* Pca2₁ HfO2 with Sr on 3.12% and Nb on 6.25% of the cation sites, stress-free, one Hf29Nb2SrO64 SQS, most favourable unconstrained ferroelectric reversal path identified in a cell of 32 f.u.: LDA (remark: not checked against measurements) ferroelectric switching barrier 56.1 meV per formula unit
* Ga2O3 in the amorphous state, O atom (neighbours Ga at 1.83 Å (which has 4 O), Ga at 1.86 Å (4 O), Ga at 1.92 Å (5 O)), pristine, quenched model 5: r²SCAN (remark: not checked against measurements; a learned potential made the glass) O 1s binding energy shift without final-state effects, relative to the O average in the defect-free film 0.23 eV
* AlInP2 (space group P-4m2), Ce replacing In: HSE Ce–P nearest-neighbour bond length for charge 0 2.75 Å, distance of the Ce atom from the lattice site, charge 0 0.07 Å
* adsorbate-free Cu(100) surface, ordered monolayer of the phosphonic acid C12H24F3O3P (R-PO(OH)2 → RPO3H* + ½ H2, R = 12,12,12-trifluorododecyl), packing density 3.94 molecules/nm², 1 per supercell: optB88-vdW on rev-vdW-DF2 geometries (remark: this kind of calculation missed its lab check; such changes were mostly too negative; noisy by about 0.05 eV) work-function modification Δϕ due to the coating 0.03 eV
* NiSi (space group Pnma), C hopping between interstitial positions, at the highest-energy transition state for diffusion along [100], C coordinated by 2 Ni and 4 Si: r²SCAN (remark: rough, from a coarse k-mesh) defect relaxation volume 10.4 Å³
* bare ruthenium (0001) substrate, band of the bend of CH bonded to two C and Ru (mixed with the C-C stretch of CH bonded to two C and Ru; C-C stretch of CH bonded to two C; the 4th highest in wavenumber of 6 such; 2 modes per cell) at the reacting site before the step C5H5* + H* → CpH (earlier: CpH dissociates at a bond to H), 1.0 nm² per periodic cell: r2SCAN+rVV10 (remark: such values missed their lab check in r2SCAN+rVV10) harmonic wave number of the lowest-energy mode in the band 949 cm^-1, max. harmonic freq. in the band 961 cm^-1
* amorphous 1:3:2 indium-gallium-zinc oxide, O atom (of a hydroxyl; neighbours Zn at 2.03 Å (which has 4 O), In at 2.22 Å (5 O), Ga at 2.27 Å (5 O); H at 0.975 Å; 0.98 Å from the defect) at interstitial H (charge +1; as a hydroxyl; nearest metals Zn at 2.2 Å, Zn at 2.4 Å, In at 2.6 Å, Zn at 2.6 Å and Ga at 2.9 Å): LAK ΔSCF on r2SCAN geometries (remark: a learned potential made the glass; without the cell's charged background, about 0.2 eV higher per unit of positive charge) O 1s core-level shift (CLS) from the mean O binding energy in the pristine film 1.18 eV
* the reaction Mo(CH2CHCH2)Cp(CO)2* → Mo(CH2CHCH)Cp(CO)2* + H* on Mo(110) precovered with 9.1 NH per nm², 1.75 nm² cell: RPBE//rev-vdW-DF2 (remark: the layer has a lower arrangement that the search missed; the layer rearranges into a higher form than its reference, and a lower one may exist) transition-state energy referenced to the vapor-phase reactant 1.65 eV
* cubic TiSrO3 (space group Pm-3m), Cd replacing Ti: r2SCAN with HSE06 band edges (remark: the host's gap is unsure; the carriers probably lie mostly on the host's atoms) (0/-2) transition level above the valence band 0.73 eV, (0/-2) transition level below the conduction band 2.60 eV
* the reactant complex of the gas-phase insertion Ti(N(CH3)2)2Cl2 + SiF2 → Ti(N(CH3)2)2(SiClF2)Cl, singlet: ωB97X-D3(BJ) d(Ti–Cl) for the bond broken by the reaction 2.38 Å, Mayer bond order of the reaction's scissile Ti–Cl bond 0.69, Ti-Si bond distance (bond that forms during the reaction) 3.38 Å, titanium-silicon bond order from Mayer analysis for the bond that the reaction forms 0.04, Si-Cl bond distance (bond that forms during the reaction) 2.49 Å, silicon-chlorine bond order from Mayer analysis for the bond that the reaction forms 0.46
* ZrC (space group Fm-3m), Rh migration by the vacancy mechanism, on Zr's site, paired with a vacancy of Zr: PBEsol on r2SCAN geometries (remark: not checked against measurements) E_b(solute–vacancy), with E_b > 0 for attraction 2.81 eV
* Co (space group P63/mmc), uniaxial strain ε_zz, z ⊥ (0001), ε_xx = ε_yy = ε_xy = 0: RPBE (remark: past the first instability in PBEsol) true stress at 12% elongation 27.0 GPa, true stress at 15% elongation 29.8 GPa, true stress at 18% elongation 31.5 GPa, true stress at 21% elongation 32.4 GPa, true stress at 24% elongation 32.6 GPa, true stress at 27% elongation 32.4 GPa